According to r2SCAN ΔSCF on r2SCAN+rVV10 geometries, an N atom (in C8H26N4Zr; bonded to 2 C and Zr; one of 2 alike) of reacted Zr(NMe2)4 (turned into C8H26N4Zr (with H2 from the slab, on O)) on hydroxylated monoclinic HfO2(001), with 7.6 bridging OH per nm² (coverage 0.95 per nm²) (remark: its lab check passed, but had no case like this; other products may be lower) has a N 1s BE (vs. E_vac of the adsorbate-free surface, one-point calibration to experiment) of 403.07 eV.
According to ωB97M-V//r2SCAN+rVV10, the reaction CH3* + H* → CH4(g) (recombinative desorption) at an atom of a step's edge and a top atom bonded to it (C-CH3 and Si-H) on otherwise H-covered 4H-SiC(0001) with bilayer steps (2.62 nm² cell) (remark: not checked against measurements) has a reaction energy ΔEr to the isolated products of 1.94 eV.
At the r2SCAN+rVV10 level, the clean ZrN(100) surface after uptake of 14.3 S atoms/nm² (periodic surface cell, 0.84 nm² in area) (remark: a rebuilt layer, which a real surface needn't reach; its electronic state is in doubt; the slab may be too thin) shows a Bader charge averaged over added sulfur atoms that each bind 4 Zr and sit over 0.6 Å below one or more of those of -1.25 e and an average S-Zr bond length for added S bonded to 4 Zr (at least one of them more than 0.6 Å above the S) of 2.712 Å.
According to transition-state theory with Eckart tunneling on r2SCAN-D4//ωB97X-D3(BJ), the gas-phase ligand exchange NiCp(NO) + AlCl3 → NiCl(NO) + AlCpCl2 (remark: not checked against measurements; in ωB97M-V at 300 °C it's limited by the products' separation, so only an upper bound; spin-contaminated; one step's saddle wasn't found in DFT; overstated, as the saddle lies below the reactants) has a decadic logarithm of the reaction rate constant in cm³ per molecule per second at 100 °C in the high-pressure limit of -24.1, a decadic logarithm of the reaction rate constant in cm³ per molecule per second at 200 °C in the high-pressure limit of -20.7, a decadic logarithm of the reaction rate constant in cm³ per molecule per second at 300 °C in the high-pressure limit of -18.5 and a decadic logarithm of the reaction rate constant in cm³ per molecule per second at 400 °C in the high-pressure limit of -17.0.
At the r²SCAN level, aluminum diffusing interstitially in zirconium disilicide (ZrSi2) (space group Cmcm) (c < a < b setting) (remark: not checked against measurements) shows an activation energy for migration within the (010) plane of 1.45 eV, an upper bound on the migration barrier for three-dimensional diffusion of 3.51 eV and a solution energy at the highest saddle point, relative to bulk Al of 3.93 eV.
At the PBEsol ΔSCF on r2SCAN geometries level, Sc on Ga's site next to interstitial N in wurtzite GaN (space group P63mc) (charge -1, atom: Ga with 5 N at 1.96 to 2.17 Å, 2.2 Å from the defect) (remark: such values missed their lab check, which had only other elements) shows a Ga 2p XPS chemical shift relative to the defect-free host of -0.72 eV.
At the r2SCAN on HSE06 geometries level, the Al_B–B_N complex in h-boron nitride (space group P6_3/mmc) (at the measured lattice, charge +3, spin 1/2, about Cs symmetry, nucleus: B with 2 N at 1.40 to 1.43 Å, 3.01 Å from the atom with the most spin, mean of 2 alike) (remark: in a test radical the isotropic part was over 25% off the all-electron value) shows an isotropic hyperfine parameter a for ¹¹B of -4.39 MHz and a dipolar hyperfine coupling T of ¹¹B (A∥ = a_iso + 2T) of 2.77 MHz.
According to PBEsol ΔSCF on r2SCAN+rVV10 geometries, a surface Ti atom (bonded to 3 O, and to N of the adsorbate; 0.9 Å above the adsorbate-free surface's top heavy atom) beside the adsorbed product of the step Hf(NMe2)3* → Hf(NMe2)2* + NMe2* (earlier: Hf(NMe2)4 dissociates at its bond to NMe2) on bare (101) surface of anatase TiO2 (areal coverage of 0.86 per square nanometer) (remark: its lab check passed, but had no case like this; the product may have lower forms; less sure, as electrons probably drifted into a level that the hole pulls down; less sure for a transition metal in a compound) has a Ti 2p3/2 core-level shift with respect to the substrate line of -1.06 eV.
According to rev-vdW-DF2, the band of the O-H stretch of weakly hydrogen-bonded OH bonded to Si (the lower in wavenumber of 2 such; 4 modes per cell) at the reacting site before the step O-H* + MoOCl4 → O-MoOCl3* + HCl on α-cristobalite SiO2(101) surface with 4.9 single silanol groups per nm² (computational cell 1.6 nm² in area) (remark: not checked against measurements) has a per-cell infrared absorption intensity for light polarized normal to the surface of 66 km/mol.
According to r2SCAN ΔSCF on r2SCAN+rVV10 geometries, a surface Zr atom (bonded to 6 O, and to N of the adsorbate; 0.9 Å below the adsorbate-free surface's top heavy atom) beside intact adsorbed trisilylamine on clean monoclinic ZrO2(-111) slab (areal coverage of 0.75 per square nanometer) (remark: its lab check passed, but had no case like this; at best metastable, as a reacted form is lower; less sure for a transition metal in a compound) has a Zr 3d5/2 core-level shift with respect to the substrate line of -0.07 eV, a Zr 3d5/2 CLS in the initial-state approximation, relative to the substrate peak of -0.07 eV and a Zr 3d5/2 core-level shift from the substrate line (final-state part only) of 0.00 eV.
At the HSE06 on r2SCAN geometries level, interstitially incorporated Rh in amorphous ZrSiO4 (q = 0 e, averaged over the simulation cells) (remark: not checked against measurements; a learned potential made the glass) shows a migration barrier over 10 Å from the lowest-energy site of 1.39 eV.
According to ωB97M-V/SMD//B3LYP-D4, the aqueous cleavage of the Ge-O bond of Ge(OH)3-OSiH3 (a cluster model of SiGe's oxide) by OH⁻ (4 further explicit waters, etchant at 1 mol/L, associative path) (remark: this method missed its lab check) has a largest free energy barrier at 25 °C measured from the reactants or any preceding minimum of 28.7 kJ mol⁻¹ and a log10 of the Eyring rate constant per bond (s⁻¹) at 25 °C and 1 M etchant of 7.8.